Calculated properties

Crystal; Space group; System; expt.; Functional; Remark; Result
BaPbCaWO6; I-4; -; -; r²SCAN; -; directionally averaged hole effective mass (harmonic mean) 1.430 m_0
delafossite PdCoO2; R-3m; (11-20) surface, 4.2 Å film; -; MACE-MPA-0 (machine-learned potential); -; surface energy per unit area 0.83 J m⁻²
PbZnS2; P63mc; neutral lead-site vacancy, 32 atoms/cell; -; r2SCAN+rVV10; doubtful; "M_tot per cell 0.298 Bohr magnetons; largest single-site spin moment (m_max) 0.020 Bohr magnetons"
ordered W0.5Mo0.5Si2; C2/m; -; -; r²SCAN; -; cell volume per atom 13.4 A^3/atom
NiAs-type IrSn; P63/mmc; (10-10)-oriented surface, 3.5 Å slab; -; GGA-PBEsol; -; surface energy per unit area 1.53 J m⁻²
ordered CdTe0.5S0.5; P-4m2; -; -; LDA; -; "density ρ 5.635 g/cm³; average nearest-neighbor distance 2.592 Å; average nearest-neighbor distance around S (CN = 4) 2.540 Å; average nearest-neighbor distance around Te (CN = 4) 2.748 Å"
CdZn5S5Se; P3m1; neutral sulfur-site vacancy (site 5 of 5), 36 atoms/cell; -; HSE06@PBE; -; "theoretical maximum gap around the Fermi energy 2.532 eV; theoretical energy of the lowest unoccupied state relative to the highest occupied state 2.532 eV"
InGaO3; R-3; -; InGaO3 (β-Ga2O3 type, C2/m): band gap 3.3 eV (approximate); GW (G0W0 from PBE); -; theoretical energy band gap 3.07 eV
hcp cobalt; P63/mmc; (0001)-oriented surface, 18.1 Å slab; -; GGA-PBE; -; "average nearest-neighbor distance 2.448 Å; film thickness (nucleus to nucleus) 16.04 Å; shortest interatomic distance 2.425 Å"
palladium silicide; I4/mmm; neutral silicon self-interstitial, in-plane strain: +1.5% biaxial, plane: (001), cell size: 24 atoms, μ_Si at the Si-rich limit; -; LAK; doubtful: it includes the strain energy of another functional's geometry; formation enthalpy 2.37 eV
AgBiSeS; P2/m; -; -; PET-OMat-S (machine-learned potential); -; cell volume per atom 24.0 A^3/atom
Sb2Se2Te; R-3m; substitutional germanium impurity at the antimony site, at a (0001) biaxial strain of +3% (ordered structure's axes), site fraction 1/14; -; SevenNet-l3i5 (machine-learned potential); doubtful: it includes the strain energy of another functional's geometry; ΔE_sub 0.11 eV